Computed values

Task: estimate the TPSS result for Cr1 Mo1 O6 (Pm).
Answer: computed band gap 2.01 eV